Formula & Symmetry & Functional & ΔH$_{f}$ [eV atom⁻¹] \\
\hline
Cs$_{2}$HgTe$_{2}$ & Ibam & DFT (PBE) & -0.76 \\